Computed values

| Formula | System | Theory | Remark | Average F-Y ICOHP for added F bonded to 4 Y (at least one of them more than 0.6 Å above the F) [eV] | Average F-Y bond order (ICOBI) for added F bonded to 4 Y (at least one of them more than 0.6 Å above the F) |
|---|---|---|---|---|---|
| hydroxylated bixbyite Y2O3(111) (3.1 bridging OH/nm²) after adsorption of 2.1 HF/nm² | cell area 1.94 nm² | r2SCAN+rVV10 | from a provisional projection | -2.27 | 0.22 |